{"compound": "Ge(110) with a single fluorine atom chemisorbed on each first-layer germanium atom", "system": "etch step (*Ge)GeF3 + *Ge-F → *Ge + *Ge + GeF4(g) (GeF4 leaving, with a neighbour's F; once the site has reacted with 2 F2), 1.36 nm² surface cell", "method": "transition-state theory on r²SCAN+rVV10", "remark": "this method missed its lab check on barriers", "log10 of the rate constant of crossing the barrier in s⁻¹ (25 °C)": -5.7, "log10 of the rate constant of crossing the barrier in s⁻¹ (250 °C)": 2.2, "log10 of the rate constant of crossing the barrier in s⁻¹ (600 °C)": 6.5}
{"compound": "W(110) with 3.5 Br/nm² on the terrace", "system": "etch step *WBr4 + *Br → WBr5(g) (the W is an adatom, and takes Br from the terrace), 1.13 nm² surface cell", "method": "RPBE//r²SCAN+rVV10", "remark": "not checked against measurements; a structure isn't fully relaxed", "reaction energy (to the adsorbed product in its lowest form found) [eV]": 0.53}
{"compound": "amorphous ZrO₂ layer between (001)-oriented TiN electrodes with an additional 5.2 oxygen atoms per square nanometre", "system": "O atom (bonded to 3 Zr at 2.14 to 2.18 Å; 2.4 Å from the defect's centre; 3.9 Å into the amorphous ZrO2 from the electrode's outer plane) at an O vacancy (1.9 Å into the amorphous ZrO2 from the electrode's outer plane) in a stack", "method": "DFT-r2SCAN", "remark": "one small model of the interface; a lower structure may be missing", "Bader charge of O (ground state) [e]": -1.37, "gain of electrons on the atom with a core hole (in the bands within about 1 eV of the Fermi level)": 0.00}
{"compound": "the reaction CH3CH2I* → CH2CH2I* + H* on Ru(0001) precovered with 1.3 dmpd per nm²", "system": "1.59 nm² cell, dmpd: 2,4-dimethylpentadienyl", "method": "harmonic transition-state theory on rev-vdW-DF2", "remark": "this method missed its lab check on clean surfaces' barriers; any barrier to entering the layer is left out; the saddle is mainly another motion than the bond's breaking; may be too fast, as any rise to the separated fragments isn't counted; a reactant or product has no intact minimum; further bonds break past the saddle", "log10 of the reaction probability per collision from the gas (300 °C, if the layer doesn't block it)": 0.0}
{"compound": "pristine (110) facet of Ta", "system": "ordered monolayer of the thiol C11H25NS (R-SH → RS* + ½ H2, R = 11-aminoundecyl), 2-molecule cell, 3.72 molecules/nm²", "method": "r²SCAN+rVV10 on rev-vdW-DF2 geometries", "remark": "not checked against measurements", "reaction energy per molecule (from the uncoated surface and the gas, negative if favourable) [eV]": -4.09, "work function of the uncoated surface [eV]": 5.01}
{"compound": "ordered Ga₀.₈₇₅Al₀.₁₂₅As", "space_group": "#216", "system": "Al-site Nb, ordered alloy", "method": "DFT-r2SCAN", "distance from the Nb atom to its nearest neighbour, As (charge +2) [Å]": 2.47, "displacement of the Nb atom from the lattice site (charge +2) [Å]": 0.10, "distance from the Nb atom to its nearest neighbour, As (charge +1) [Å]": 2.52, "displacement of the Nb atom from the lattice site (charge +1) [Å]": 0.06, "distance from the Nb atom to its nearest neighbour, As (charge 0) [Å]": 2.54, "displacement of the Nb atom from the lattice site (charge 0) [Å]": 0.03}
{"compound": "amorphous In-Ga-Zn oxide (In:Ga:Zn = 1:1:4)", "system": "O atom (of those within 4 Å) whose 1s level changes most at an O vacancy (charge +2)", "method": "r²SCAN ΔSCF", "remark": "not checked against measurements; a learned potential made the glass; some sites include a lasting rearrangement of the glass", "scatter (1σ) of the core-level O 1s binding-energy shift (over 24 sites) [eV]": 0.45}
{"compound": "otherwise saturated H/Si(110) surface", "system": "reaction Si(SiH3)4(g) → Si(SiH3)3* + SiH3* (dissociative adsorption) at two bonded surface atoms (bare Si and bare Si), 1.25 nm² supercell", "method": "RPBE//r²SCAN+rVV10", "remark": "not checked against measurements", "adsorption energy before reaction (negative if bound) [eV]": 0.37, "reaction energy (from the separated reactants to the product) [eV]": -0.61}
{"compound": "wurtzite AlN", "system": "Al-site Li adjacent to a N vacancy defect, charge +2, spin 1/2, about Cs symmetry, nucleus: N with 4 Al at 1.89 to 1.90 Å, 2.9 Å from the atom with the most spin, mean of 2 alike", "method": "r²SCAN on HSE06 geometries", "remark": "in a test radical the isotropic part was over 25% off the all-electron value", "isotropic ¹⁴N hyperfine coupling a [MHz]": 4.03, "axial ¹⁴N hyperfine coupling b (A∥ = a + 2b) [MHz]": 2.94}
{"compound": "gaseous chlorodimethylindium (InMe2Cl)", "system": "In atom (bonded to 2 C and Cl), isolated molecule", "method": "all-electron r²SCAN ΔSCF on r²SCAN+rVV10 geometries", "remark": "its lab check passed, but lacked some of these elements", "core-level In 3d5/2 binding-energy shift (relative to In bonded to 3 C in gaseous InMe3) [eV]": 0.98}
{"compound": "reaction Al(C2H5)(EtCp)* → Al(C2H5)* + (EtCp)* on Al-terminated Ni2Al3(10-11)", "method": "harmonic transition-state theory on r²SCAN+rVV10//rev-vdW-DF2", "remark": "the same calculation in rev-vdW-DF2 missed its lab check on barriers; an adsorbate's ring lies on the surface, and has nearly left its metal; the saddle has no imaginary mode on a rigid slab; the barrier may be too low, as DFT didn't follow the whole path", "log10 of the forward rate constant in s⁻¹ (200 °C)": 11.9, "log10 of the forward rate constant in s⁻¹ (300 °C)": 12.0, "log10 of the forward rate constant in s⁻¹ (400 °C)": 12.1}
{"compound": "second intermediate in the aqueous cleavage of the B-O bond of B(OH)2-OSi(OH)3 (a cluster model of borosilicate glass) by HF2⁻", "system": "6 further explicit waters, etchant at 1 mol/L, associative path; at this point: adduct", "method": "ωB97M-V/SMD//B3LYP-D4", "B-O Wiberg bond order (bond to the leaving group)": 0.51, "intrinsic atomic orbital charge on the central B [e]": 0.96, "intrinsic atomic orbital charge on the leaving O [e]": -0.79, "B-F Wiberg bond order (new bond)": 0.72}
{"compound": "hexagonal GaN", "system": "Ga-site B adjacent to Ga-site In, charge 0, C1 symmetry, local vibrational mode: the 7th highest of 7 found about its light atoms, in a phonon gap", "method": "DFT-r2SCAN", "remark": "the defect has a further local mode, which wasn't calculated", "share of the mode's kinetic energy (on the defect's B)": 0.24, "share of the mode's kinetic energy (on an N 1.69 Å from the defect's B)": 0.17, "share of the mode's kinetic energy (on an N 1.64 Å from the defect's B)": 0.14, "share of the mode's kinetic energy (on an N 1.62 Å from the defect's B)": 0.13, "share of the mode's kinetic energy (on an N 1.68 Å from the defect's B)": 0.12, "angle of the motion from the c axis (for the defect's B) [degrees]": 12}
{"compound": "HfF₄ (amorphous)", "system": "ligand transfer F* + SiCl3(CH3) → Cl* + SiFCl2(CH3), which hands Cl to a top Hf atom (originally bonded to 6 F), 1.39 nm² surface cell", "method": "r²SCAN+rVV10", "remark": "one site of one small amorphous model", "Cl-Hf distance at the transition state (a bond that the reaction forms) [Å]": 2.50, "Si-F distance at the transition state (a bond that the reaction forms) [Å]": 1.89, "Si-Cl distance at the transition state (a bond that the reaction breaks) [Å]": 2.45, "F-Hf distance at the transition state (a bond that the reaction breaks) [Å]": 2.07, "lower bound on the transition state's imaginary frequency [cm-1]": 90}
{"compound": "the gas-phase protolysis MoO2(acac)2 + HN(CH3)2 → MoO2(N(CH3)2)(acac) + Hacac", "system": "Hacac: acetylacetone (enol), acac: acetylacetonate", "method": "transition-state theory with Eckart tunneling on ωB97M-V//ωB97X-D3(BJ)", "remark": "this method missed its lab check on rates", "log10 of the rate constant in cm³ molecule⁻¹ s⁻¹ (100 °C, high-pressure limit)": -17.3, "log10 of the rate constant in cm³ molecule⁻¹ s⁻¹ (200 °C, high-pressure limit)": -16.9, "log10 of the rate constant in cm³ molecule⁻¹ s⁻¹ (300 °C, high-pressure limit)": -16.5, "log10 of the rate constant in cm³ molecule⁻¹ s⁻¹ (400 °C, high-pressure limit)": -16.3}
{"compound": "otherwise clean (110)-oriented GaAs surface", "system": "reaction H* + H* → H2(g) (recombinative desorption) at two bonded surface atoms (Ga-H and Bi-H), 1.35 nm² surface cell", "method": "transition-state theory on r²SCAN+rVV10", "remark": "this method missed its lab check on barriers", "log10 of the rate constant of crossing the barrier in s⁻¹ (400 °C)": 8.0, "log10 of the rate constant of crossing the barrier in s⁻¹ (550 °C)": 8.9, "log10 of the rate constant of crossing the barrier in s⁻¹ (700 °C)": 9.5}
{"compound": "gaseous Sn(tBu)2(OAc)2", "system": "from the P21/c crystal, 4 f.u. per primitive cell", "method": "rev-vdW-DF2", "lowest harmonic wavenumber [cm-1]": 20}
{"compound": "amorphous ternary oxide containing gallium and zinc in a mole ratio of 5 to 1", "system": "O atom (bonded to 2 Ga and 1 Zn; 3.98 Å from the defect) at an O vacancy (charge 0; the missing O was bonded to 3 Ga; nearest metals Ga at 1.5 Å, Ga at 1.6 Å, Ga at 2.2 Å, Ga at 3.1 Å and Zn at 3.5 Å)", "method": "LAK on r²SCAN geometries", "remark": "such values missed their lab check; a learned potential made the glass; the sign means little, as η is near 1", "quadrupole coupling C_Q of ¹⁷O [MHz]": -4.04}
{"compound": "freestanding (1̄11)-oriented monoclinic Hf₀.₅Zr₀.₅O₂ (P21/c) thin film with a thickness of 5 cation layers", "system": "alternate-plane Hf/Zr ordering, ε_biaxial = -3%, bare surfaces", "method": "LDA on r²SCAN+rVV10 geometries", "remark": "not checked against measurements", "magnitude of the difference between its faces' vacuum levels [eV]": 0.11}
{"compound": "gaseous TeCl(OMe)", "system": "name: chloro(methoxo)tellurium", "method": "binary-encounter-Bethe (BEB) theory on G0W0 levels//ωB97X-D3(BJ)", "remark": "not checked against measurements", "total electron-impact ionization cross section at 70 eV [Å²]": 13.3, "total electron-impact ionization cross section at 100 eV [Å²]": 12.7, "total electron-impact ionization cross section at 200 eV [Å²]": 9.84, "total electron-impact ionization cross section at 500 eV [Å²]": 5.66, "total electron-impact ionization cross section at 1000 eV [Å²]": 3.40}
{"compound": "Zn₂SnO₄ (P₄₁₂₂) doped with Sb on 3.12% of the Zn sites (7.7×10²⁰ cm⁻³)", "system": "periodic neutral impurity centers of point group 2, first coordination shell of 4 O, pristine r2SCAN lattice vectors, non-SOC calculation", "method": "DFT-r2SCAN", "remark": "not checked against measurements", "mean energy of the Sb p level in the conduction band (above the valence band edge) [eV]": 4.78, "bottom of the Sb p level in the conduction band (above the valence band edge) [eV]": 4.54, "top of the Sb p level in the conduction band (above the valence band edge) [eV]": 5.04, "filling of the Sb p level in the conduction band [%]": 0.0, "share on Sb of the Sb p level in the conduction band [%]": 32}
{"compound": "2H-WS2", "space_group": "P63/mmc", "system": "N on S's site next to a vacancy of W, 2H polytype, at the measured lattice, charge 0, Cs symmetry, local vibrational mode: the highest of 2", "method": "DFT-HSE06", "harmonic wavenumber [cm-1]": 704}
{"compound": "a single In adatom at an A step (with a square microfacet) of Co(0001)", "method": "transition-state theory on r²SCAN+rVV10 with RPBE's prefactor", "remark": "this method missed its lab check on barriers", "rate per path of hopping along the step's foot (25 °C) [s⁻¹]": 6.2e+10}
{"compound": "Co diffusion in Cu (bulk)", "method": "rev-vdW-DF2", "remark": "the same calculation in r2SCAN missed its lab check", "energy of the substitutional Co above the most stable state of Co there [eV]": 0.00, "energy of the pair of substitutional Co and a vacancy on Cu sites above the most stable state of Co there [eV]": 1.11}